Computed values

At the vdW-DF-C09 level, NiOsAl2 (No. 123) (remark: doubtful: the cell and its end members may not have kept one structure) shows an enthalpy of mixing ΔH_mix from the Pm-3m end members OsAl and NiAl of -46.72 meV per atom.